Calculated properties

## monoanion [MoO3(C2H4NO2)]⁻ in water solution, distorted trigonal bipyramidal, singlet, ligand bound by 1 O on N and 1 carbonyl O, protonated at amide N; ligand, in any protonation state: acetohydroxamate
ωB97M-V/SMD//B3LYP-D4 with no outer waters results
Wiberg bond order from Mo to the ligand's O on N: 0.48
Wiberg bond order from Mo to the ligand's carbonyl O: 0.26
lowest Wiberg bond order from Mo to oxo: 1.49
highest Wiberg bond order from Mo to oxo: 1.51